Calculated properties

Compound  Space group  Case  Functional  Remark  Result
NaW2O5(AsO4)  P212121  As vacancy  DD-RSH-CAM  -  (0/+) charge transition level above the VBM 1.61 eV; donor ionization energy (0/+) 3.07 eV; acceptor ionization energy (−/0) 2.51 eV; (−/0) charge transition level below the CBM 2.18 eV; (2−/−) charge transition level above the VBM 3.33 eV; (2−/−) charge transition level below the CBM 1.36 eV
ScV0.5As0.5O4  I4_1/amd  random solid solution  r2SCAN  -  ΔHf -2.81 eV atom⁻¹
2H-MoS2  P63/mmc  Mn on Mo's site, in the growth that favours it most  r2SCAN+rVV10 with HSE06 band edges  -  defect formation energy at the valence band maximum (q = +1) 1.35 eV; defect formation energy at the valence band maximum (q = 0) 1.58 eV; defect formation energy at the valence band maximum (q = -1) 2.40 eV; defect formation energy at the valence band maximum (q = -2) 3.80 eV
Ni0.625Zn0.375TiO3  R-3  random solid solution  r2SCAN+U  -  ΔHf -2.55 eV atom⁻¹
Tb3Mn3Ga2Si(10-10) surface  P-62m  Tb-terminated, with Ga and Mn beneath  r2SCAN  -  E_vac − EF 3.19 eV
Ge3SeS2  P2_1/m  N substitutional on Se  HSE06  -  acceptor ionization energy (−/0) 0.02 eV; (−/0) charge transition level below the CBM 0.88 eV
dibarium trisilicate  P2_1  interstitial Ba  HSE06  further charges may be stable  (0/2+) charge transition level above the VBM 4.81 eV; (0/2+) charge transition level below the CBM 1.48 eV
Fe5O8  C2/m  -  r2SCAN  -  ΔHf -1.57 eV atom⁻¹